Calculated properties

At the SevenNet-0 (machine-learned potential) level, HfNbNi (Ima2) shows a lowest optical phonon at the zone centre (negative if imaginary) of 75.47 cm⁻¹.
According to DFT (PBEsol), Hf4ZnGeC2 (P-6m2) has a lowest optical phonon at the zone centre (negative if imaginary) of 48.87 cm⁻¹.
At the r2SCAN meta-GGA level, NiIr7 (Fm-3m) shows a lowest optical phonon at the zone centre (negative if imaginary) of 98.44 cm⁻¹.
According to PET-MAD-S 1.6 (machine-learned potential), NaK3TiS4 (P-43m) has a lowest optical phonon at the zone centre (negative if imaginary) of -79.57 cm⁻¹.
At the DFT (PBEsol) level, CsKZn2P2 (P-3m1) shows a lowest optical phonon at the zone centre (negative if imaginary) of 51.15 cm⁻¹.
According to DFT (PBEsol), Ti2AuAgAl2 (P-6m2) has a lowest optical phonon at the zone centre (negative if imaginary) of 79.89 cm⁻¹, a resistivity from phonons at 300 K (in the basal plane) of 114.5 μΩ cm, a resistivity from phonons at 300 K (along c) of 19.78 μΩ cm, an electron-phonon coupling constant λ of 0.525 and an electrons' mean free path at 300 K of 2.598 nm.
At the DFT (PBEsol) level, ordered Cs1.5K0.5Te (P-4m2) shows a lowest optical phonon at the zone centre (negative if imaginary) of 36.69 cm⁻¹, a mean electronic relative permittivity of 3.646 and a long-wavelength refractive index (mean over directions) of 1.909.
According to PET-OMat-S+D3(BJ) (machine-learned potential), hexagonal cadmium monosulfide (+0.75% shear deformation between [0001] and [1-100]) has a lowest optical phonon at the zone centre (negative if imaginary) of 40.35 cm⁻¹, a mean lattice thermal conductivity at 300 K of 11.74 W/(m K), a lattice thermal conductivity across the c axis at 300 K of 11.07 W/(m K), a lattice thermal conductivity along the c axis at 300 K of 13.09 W/(m K) and a mean lattice thermal conductivity at 300 K with a single isotope of each element of 12.32 W/(m K). As measured, unstrained CdS (P63mc) has a thermal conductivity of 20 W/(m K) (300 K, approximate). As measured, unstrained CdS (greenockite, P63mc) has a thermal conductivity of 14 W/(m K) (in the basal plane). As measured, unstrained CdS (wurtzite, P63mc) has a thermal conductivity of 0.2 W/(cm K) (along c).
According to r2SCAN meta-GGA, Sc3Hf2AlRh6 (Immm) (-3.6% isotropic strain within the (010) plane) has a lowest optical phonon at the zone centre (negative if imaginary) of 94.26 cm⁻¹.
At the optB88-vdW level, 2H-WS2 (P63/mmc) (+4.5% shear strain between [0001] and [1-100]) shows a lowest optical phonon at the zone centre (negative if imaginary) of 18.79 cm⁻¹.
At the PET-MAD-S 1.6 (machine-learned potential) level, TaSi2CGe2 (Imm2) shows a lowest optical phonon at the zone centre (negative if imaginary) of 76.00 cm⁻¹.
According to r2SCAN+D3(BJ)-ATM, Ba3Ti2O7 (I4/mmm) has a lowest optical phonon at the zone centre (negative if imaginary) of -148.7 cm⁻¹, a mean electronic relative permittivity of 5.156 and a long-wavelength refractive index (mean over directions) of 2.271.
At the HSE06 hybrid DFT level, Ta6O (C2/m) (P = 20 GPa) shows a lowest optical phonon at the zone centre (negative if imaginary) of 109.0 cm⁻¹.
According to DFT (PBEsol), ordered CdGe0.5Si0.5As2 (I-42m) has a lowest optical phonon at the zone centre (negative if imaginary) of 42.99 cm⁻¹.
At the r2SCAN meta-GGA level, Au3Sn4 (C2/m) shows a lowest optical phonon at the zone centre (negative if imaginary) of 25.74 cm⁻¹.
At the r2SCAN meta-GGA level, CaCuF6 (R-3) (+1.6% biaxial strain in the (0001) plane) shows a lowest optical phonon at the zone centre (negative if imaginary) of -375.4 cm⁻¹.